Computed values

- V2AlC (R3m, rhombohedral): WC density of states within about 0.2 eV of the Fermi energy 0.535 states/eV per atom, mean Fermi speed 3.225 10⁵ m/s
- Hf3ZrIn2C2 (P3m1, trigonal): HSE density of states within about 0.2 eV of the Fermi energy 0.191 states/eV per atom
- LaAu5 (F-43m, cubic): LDA density of states within about 0.2 eV of the Fermi energy 0.472 states/eV per atom
- YAuAgAl (F-43m): r²SCAN density of states within about 0.2 eV of the Fermi energy 0.356 states/eV per atom, mean Fermi speed 7.239 10⁵ m/s, orientationally averaged unscreened plasma frequency 5.143 eV, mean ρ_0 × λ over crystal directions 14.57 10⁻¹⁶ Ω m²
- HfNbV2C4 (Pmm2, orthorhombic): GGA-PBEsol density of states within about 0.2 eV of the Fermi energy 0.438 states/eV per atom, Voigt–Reuss–Hill shear modulus 193.8 GPa, aggregate Young's modulus Y (VRH) 476.7 GPa, Poisson's ratio (Voigt–Reuss–Hill average) 0.230, polycrystalline longitudinal elastic wave velocity v_l 8.033 km s⁻¹, shear sound speed (polycrystalline) 4.757 km s⁻¹
- AgMgSn (I4mm, tetragonal), on the lattice of AgInSn: WC density of states within about 0.2 eV of the Fermi energy 0.398 states/eV per atom
- CdGaBiTe (R3m): HSE density of states within about 0.2 eV of the Fermi energy 0.020 states/eV per atom
- Ti6O (P-31m, trigonal): HISS density of states within about 0.2 eV of the Fermi energy 0.436 states/eV per atom
- PbGe3 (Cmcm, orthorhombic): BEEF-vdW density of states within about 0.2 eV of the Fermi energy 0.140 states/eV per atom
- SrAuGa3 (I4mm), on the lattice of SrNiGa3: LDA density of states within about 0.2 eV of the Fermi energy 0.333 states/eV per atom
- TiCr5 (C2/m): r²SCAN density of states within about 0.2 eV of the Fermi energy 0.626 states/eV per atom
- NiPtAl2 (P4/mmm, tetragonal): BEEF-vdW density of states within about 0.2 eV of the Fermi energy 0.415 states/eV per atom, mean Fermi speed 6.728 10⁵ m/s
- ZrAu2Al (Fm-3m, cubic): WC density of states within about 0.2 eV of the Fermi energy 0.348 states/eV per atom, mean Fermi speed 6.952 10⁵ m/s
- Zr2MoCu (P4/mmm, tetragonal), on the lattice of Zr2MoAu: r²SCAN density of states within about 0.2 eV of the Fermi energy 0.933 states/eV per atom, mean Fermi speed 3.665 10⁵ m/s
- LaIrCuZn (R3m, rhombohedral): r²SCAN density of states within about 0.2 eV of the Fermi energy 0.484 states/eV per atom, mean Fermi speed 4.415 10⁵ m/s, Voigt–Reuss–Hill shear modulus 31.04 GPa, aggregate Young's modulus Y (VRH) 83.62 GPa, elastic stiffness c11 150.1 GPa, elastic stiffness c12 72.11 GPa
- HfCoGe2 (P4/nmm, tetragonal): r2SCAN+rVV10 density of states within about 0.2 eV of the Fermi energy 0.428 states/eV per atom